Simulation summary

Formula; Space group; Theory; N(E) within ~0.2 eV of EF [states/eV per atom]
In5Sn; C2/m; HSE12s; 0.400